DFT results

Calculations on the reaction Ru(Me-amd)2(CO)2* → Ru(Me-amd)(CO)2* + Me-amd* on Ru(0001) precovered with 3.8 NH per nm² (1.59 nm² cell, Me-amd: N,N'-dimethylacetamidinate) with harmonic transition-state theory on rev-vdW-DF2 (remark: this method missed its lab check on clean surfaces' barriers; the barrier may be far too high, as the path may not begin at the reactant's lowest pose; DFT didn't follow the whole path; may be too fast, as any rise to the separated fragments isn't counted) yield a log10 of the forward rate constant in s⁻¹ at 200 °C of 8.2, a log10 of the forward rate constant in s⁻¹ at 300 °C of 9.3, a log10 of the forward rate constant in s⁻¹ at 400 °C of 10.0 and a base-10 logarithm of the reaction probability per incident gas molecule at 300 °C, if not blocked by the layer of 0.0.
Calculations on an O atom (bonded to 3 In and 1 Ga at 2.02 to 2.33 Å) in a-In-Ga-O (cation ratio In:Ga = 1:1) (pristine, quenched model 6) with r²SCAN with semicore states (remark: such values missed their lab check; a learned potential made the glass) yield an electric quadrupole coupling constant C_Q of the O-17 nucleus of 2.06 MHz.